Simulation summary

| compound | system | functional | remark | result |
|---|---|---|---|---|
| cubic diamond (carbon) | (H_i + Be_C) complex, charge -1, Cs symmetry, local vibrational mode: the 3rd highest of 3 | HSE06 at r2SCAN's lattice | - | mode frequency (harmonic) 1415 cm⁻¹ |
| the aqueous cleavage of the Si-O bond of Si(CH3)(OH)2-OSiH3 (a cluster model of a low-k organosilicate) by HF with H3O⁺ | 3 further explicit waters, etchant at 1 mol/L, its parts already together, associative path | PBE0-D3(BJ)/SMD//B3LYP-D4 | this method missed its lab check | G_rel of the reactant complex (RC) at 25 °C, with the infinitely separated reactants set to zero 21.5 kJ/mol; ΔG‡(TS1) relative to separated reactants (Si–F formation + 3 H transfers, 25 °C) 65.0 kJ/mol; Gibbs free energy at 25 °C of adduct intermediate Int1 referenced to the infinitely separated reactants 29.4 kJ/mol; G_rel of the 2nd TS (H transfer, 25 °C, reference: reactants at infinite separation) 53.5 kJ/mol; second-intermediate free energy referenced to the free reactants (adduct, 25 °C) 52.9 kJ/mol; Gibbs free energy of the product complex relative to the separated reactants at 25 °C 5.6 kJ/mol |
| clean RuAl(110) surface | Cl atom (bonded to Mo, and to Ru of the surface) of intact adsorbed MoOCl4, adsorbed at a surface density of 1.00 × 10¹⁴ per cm² | RPBE ΔSCF on r2SCAN+rVV10 geometries | not checked against measurements; at best metastable, as a reacted form is lower | Cl 2p3/2 binding energy shift relative to Cl bonded to Mo in gas-phase MoOCl4 (work function of the adsorbate-free surface added) -2.73 eV |
| gaseous PtI | name: platinum monoiodide | B2GP-PLYP-D3(BJ)//ωB97X-D3(BJ) | not checked against measurements; includes a large, rough spin-orbit shift; probably a little low, as the bonds to iodine come out too short | EA_v 2.35 eV; vertical detachment energy (VDE) of the anion 2.38 eV |